r²SCAN+rVV10 run on F-terminated Si(100)-(2×1) (one F per dimer atom), etch step (*Si)2(*SiF)Si• + SF4(g) → (*Si)2(*SiF)SiF + SF3(g) (the dangling bond taking F from SF4), periodic slab with a lateral area of 1.18 nm² finished: Δμ⊥ per cell (initial surface → TS, outward positive) = 0.60 e Å, Hirshfeld charge of the reacting Si in the TS = 0.06 e, Hirshfeld charge of the reacting S in the TS = 0.61 e, Hirshfeld charge of the reacting F in the TS = -0.21 e
r²SCAN+rVV10 run on clean AlN(10-10), reaction N2H4(g) → NH2* + NH2* (dissociative adsorption; NH2 goes to the Al atom and NH2 to the N atom) at two top atoms that face each other across a trough (bare Al and bare N), 1.23 nm² cell finished: Δμ⊥ per cell (TS minus unreacted surface, positive toward vacuum) = 0.51 e Å, change in the supercell's outward dipole moment upon forming the adsorbed products from the surface before the step = 0.49 e Å
r²SCAN+rVV10 run on bixbyite-phase Y2O3(111) with a hydroxyl coverage of 3.1 bridging OH per nm², reaction O-H* + O-Y(MeCp)2* → (O)2Y(MeCp)* + MeCpH (later ligand exchange; following O-H* + Y(MeCp)3 → O-Y(MeCp)2* + MeCpH; the grafted Y is bonded to one O and one OH of the surface), periodic cell with a 1.94 nm² cross section finished: Δμ⊥ per cell (TS minus unreacted surface, positive toward vacuum) = 0.38 e Å, Hirshfeld partial charge of the reacting O at the TS = -0.47 e, Hirshfeld partial charge of the reacting H at the TS = 0.04 e, Hirshfeld partial charge of the reacting Y at the TS = 0.72 e
r²SCAN+rVV10 run on bare GaN(10-10), etch step CCl4(g) → CCl3 (on 2 Ga) + Cl (on 1 Ga), where the CCl3 is held only through its Cl, with no bond from its C to the surface (CCl4 breaking its C-Cl bond), 0.99 nm² cell (remark: a structure isn't fully relaxed) finished: Δμ⊥ per cell (initial surface → TS, outward positive) = 0.42 e Å
r²SCAN+rVV10 run on clean (110) facet of GaAs, etch step *GaCl + HCl(g) → *GaCl-Cl + H (on 1 As), where Cl is shared with Ga (HCl splitting its H-Cl bond; once the site has reacted with 1 HCl), periodic slab with a lateral area of 1.35 nm² (remark: the molecule first splits at other atoms; the saddle covers only a later part of the step) finished: Δμ⊥ per cell (initial surface → TS, outward positive) = -0.04 e Å
r²SCAN+rVV10 run on bare wurtzite ZnO(10-10), reaction NH3 → NH2* + H* (dissociative adsorption), 1.34 nm² cell finished: change in the supercell's outward dipole moment upon forming the adsorbed products from the surface before the step = 0.02 e Å
r²SCAN+rVV10 run on Si0.5Ge0.5(100)-(2×1), with one H on each dimer atom, etch step (*Si)Ge(OH)3 + H2O(g) → *SiH + Ge(OH)4(g) (H2O breaking the last Ge-Si back bond; once the site has reacted with 2 H2O), at the Ge that starts bonded to O at 1.78, O at 1.79, O at 1.80 and Si at 2.39 Å, whose 2.39 Å bond breaks, 1.22 nm² cell (remark: one random arrangement of the alloy) finished: Δμ⊥ per cell (initial surface → TS, outward positive) = 0.15 e Å, Hirshfeld charge of the reacting Si in the TS = -0.08 e, Hirshfeld charge of the reacting Ge in the TS = 0.62 e, Hirshfeld charge of the reacting O in the TS = -0.15 e, Hirshfeld charge of the reacting H in the TS = 0.07 e
r²SCAN+rVV10 run on β-Si3N4(0001) with 6.0 NH2 and 6.0 NH per nm², reaction N-GaMe2* + N2H4 → N-GaMe(NHNH2)* + CH4 (co-reactant's ligand exchange; following N-H* + GaMe3 → N-GaMe2* + CH4; the grafted Ga is bonded to one N and one NH2 of the surface), 1.50 nm² cell finished: outward dipole moment change Δμ per cell after the reaction step, relative to the surface before it, excluding any gas-phase product = 0.31 e Å